DFT results

When the decomposition of surface-bound N2O to surface-bound NO and N on Rh(111) with 3.0 coadsorbed PF3 per nm² (slab cell with a surface area of 1.01 nm²) is calculated with optB88-vdW//rev-vdW-DF2 (remark: not checked against measurements), the ΔE_rxn (species adsorbed separately) is -1.82 eV.

When the bond-breaking step that turns adsorbed CH3F into adsorbed CH3 plus fluorine adatom on Al/Ru-terminated RuAl(110) is calculated with optB88-vdW//rev-vdW-DF2 (remark: not checked against measurements), the ΔE_rxn (species adsorbed separately) is -1.40 eV.